Simulation summary

a-In-Zn-O (cation ratio In:Zn = 5:1), O atom (bonded to 3 In; 2.37 Å from the defect) at an O vacancy holding two H (charge +2; as one H on metal and a hydroxyl; the missing O was bonded to 3 In; nearest metals In at 1.9 Å, In at 2.2 Å, In at 2.7 Å, In at 3.1 Å and In at 3.3 Å) | HSE06 on r2SCAN geometries (remark: such values missed their lab check; a learned potential made the glass) | C_Q(¹⁷O): 4.71 MHz